Simulation summary

r2SCAN meta-GGA gives the PtGe–4H-SiC(0001) interface an interfacial energy γ of 1.25 J/m2.